Computed values

Calculations on monoclinic ordered Ba₀.₅Sr₀.₅AlNbO₅ (C2, no. 5) with vdW-DF3-opt2 (remark: doubtful: it includes the strain energy of another functional's geometry) yield a mixing energy relative to SrAlNbO₅ and BaAlNbO₅ in the C2/c structure of -0.997 meV/atom.